DFT results

Task: estimate the r2SCAN result for calcium nickel selenide (CaNi3Se4) [P-6m2].
Answer: formation energy from the elements -0.78 eV per atom

Q: What does r2SCANh give for Li2PtS3 [P-31m]?
A: The formation energy from the elements is -0.95 eV per atom.

Q: What does r2SCAN+U give for cobalt niobium fluoride (CoNbF6) [C2/c]?
A: The formation energy from the elements is -2.92 eV per atom.

Q: What does r2SCAN give for MgGa2GeN4 [Pmn2_1]?
A: The formation energy from the elements is -0.69 eV per atom.

Q: What does r2SCAN give for manganese tantalum nitride (MnTaN2) [Cm]?
A: The formation energy from the elements is -0.93 eV per atom.

Q: What does r2SCAN give for titanium ruthenium silicide (Ti2RuSi) [Cm]?
A: The formation energy from the elements is -0.79 eV per atom.

Task: estimate the r2SCAN+U result for molybdenum oxide (Mo5O12) [R-3c].
Answer: formation energy from the elements -1.98 eV per atom

Task: estimate the r2SCAN result for GaSi [Pmma].
Answer: formation energy from the elements 0.08 eV per atom

Task: estimate the r2SCAN result for Fe4Ni3PtSi16 [P4/mmm].
Answer: formation energy from the elements -0.29 eV per atom

Q: What does r2SCANh give for barium cobalt oxide (BaCo2O3) [Fdd2]?
A: The formation energy from the elements is -1.89 eV per atom.

Q: What does r2SCAN+U+rVV10 give for chromium tin fluoride (CrSnF7) [C2/c]?
A: The formation energy from the elements is -2.82 eV per atom.

Q: What does r2SCAN+rVV10 give for Co3AsP [Amm2]?
A: The formation energy from the elements is -0.32 eV per atom.

Q: What does r2SCAN+rVV10 give for InSnSiSb [P1]?
A: The formation energy from the elements is -0.03 eV per atom.

Task: estimate the r2SCAN result for silver copper fluoride (AgCuF4) [P2_1].
Answer: formation energy from the elements -1.57 eV per atom

Task: estimate the r2SCAN+rVV10 result for GeIr2O7 [P2_1/c].
Answer: formation energy from the elements -1.11 eV per atom

Q: What does r2SCAN+rVV10 give for KCaAsO4·8H2O [Amm2]?
A: The formation energy from the elements is -1.37 eV per atom.